compound, symmetry, method, bulk modulus B_0 [GPa]
Ir₂TiAl₄, R-3m, PET-OMAD-S (machine-learned potential), 162
CaIr₂Al₃, P4/mmm, HISS, 133